Simulation summary

According to LDA, monoclinic Ti4Mo3 [Cm, #8] (at 5 GPa) has a near-Fermi-level density of states (DOS, window half-width ≈ 0.2 eV) of 1.164 states/eV per atom. At the r2SCAN+D4+SOC level, Cu2Te [Cmcm] (+1% biaxial strain in the (010) plane) shows a V/N of 19.7 A^3/atom.